First-principles data

r2SCAN + SOC run on VFeRu2 in Fm-3m finished: orbital moments (spins along a, V) = 0.006 μB, orbital moments (spins along a, Fe) = 0.051 μB, orbital moments (spins along a, Ru) = 0.020 μB
r2SCAN + SOC run on V2CoPd in P4/mmm finished: orbital moments (spins along [1 −1 0], V) = -0.003 μB, orbital moments (spins along [1 −1 0], Co) = 0.038 μB, orbital moments (spins along [1 −1 0], Pd) = 0.007 μB, orbital moments (spins along c, V) = -0.010 μB, orbital moments (spins along c, Co) = 0.049 μB, orbital moments (spins along c, Pd) = 0.002 μB